DFT-r2SCAN gives MgZrCo (Cmcm) (under 9 GPa) a lowest q = 0 optical phonon frequency ν_opt (minus sign if imaginary) of 102.2 1/cm.